At the r2SCAN level, Cu-doped Σ3 (111)[1-10] symmetric tilt grain boundary in bcc Mo (solute at the most compressed Mo site of the GB, 1 atom per 0.69 nm²) (remark: this method missed its lab check) shows a segregation energy ΔE_seg from a bulk Mo substitutional site (negative if bound) of -1.09 eV.